Simulation summary

Crystal, Symmetry, System, Functional, Isotropic surface stress f (tensile positive) [N/m]
C15 CaNi₂ (100) surface, -, a half layer of Ca termination above 2 Ni, r²SCAN, 1.4
beta-TiFeH, Pmma, "(001) surface, ending in half a plane of H over Ti", r²SCAN, 1.8